{"compound": "ZrTeSe", "space_group": "P3m1", "method": "r2SCAN+D4", "width of the hyperbolic range of photon energy [eV]": 0.00, "chroma C*": 26, "lightness L*": 69, "redness a*": 7, "yellowness b*": 25, "plasmonic quality −ε1/ε2 at 633 nm": 0.22}
{"compound": "In4S5", "space_group": "Pm", "method": "HSE06 hybrid DFT", "volume [Å³ per atom]": 33.1}
{"compound": "NaMo6Se6S2", "space_group": "No. 148", "method": "r2SCAN meta-GGA", "spin polarisation of the current, negative for the minority spin [%]": 49, "lowest plasma frequency of any direction [eV]": 1.01, "highest plasma frequency of any direction [eV]": 1.12, "resistivity times mean free path [10⁻¹⁶ Ω m²]": 65.6, "resistivity times mean free path, along the best axis [10⁻¹⁶ Ω m²]": 65.1, "resistivity times mean free path, along the worst axis [10⁻¹⁶ Ω m²]": 66.5}
{"compound": "HoScB4", "space_group": "Immm", "method": "r2SCAN meta-GGA", "energy of formation [eV per atom]": -0.76}
{"compound": "Ca3AsCl3", "space_group": "Pm-3m", "system": "gap: G0W0, wavelength: 589, thickness: 500", "method": "r2SCAN with independent particles and G0W0's gap, where absorption reaches 1 per μm", "photon energy at which absorption reaches 1 per μm [eV]": 3.95}
{"compound": "Rb2InBrCl2", "space_group": "No. 71", "method": "r2SCAN meta-GGA", "volume [Å³ per atom]": 36.4}
{"compound": "LiRaF3", "space_group": "No. 221", "method": "r2SCAN meta-GGA", "density [g/cm³]": 7.12, "energy above competing phases [meV/atom]": -24, "cohesive energy [eV/atom]": 4.87}
{"compound": "Rb2PtP2", "space_group": "No. 63", "method": "HSE06 hybrid DFT", "calculated band gap [eV]": 1.42}
{"compound": "InGaS3", "space_group": "No. 36", "method": "r2SCAN meta-GGA", "mean electron mass [electron masses]": 0.27}
{"compound": "NaSrHg2", "space_group": "No. 123", "method": "r2SCAN meta-GGA", "width of the hyperbolic range of photon energy [eV]": 0.00, "chroma C*": 17, "lightness L*": 88, "redness a*": 0.00, "yellowness b*": 17, "least plasma energy over polarisations [eV]": 5.58}
{"compound": "TlCuHfS3", "space_group": "No. 63", "method": "r2SCAN meta-GGA", "static permittivity": 35.5}
{"compound": "ZrPI", "space_group": "No. 12", "method": "rev-vdW-DF2", "density [g/cm³]": 5.07, "energy above competing phases [meV/atom]": 194, "states at Fermi level [per eV per atom]": 0.31}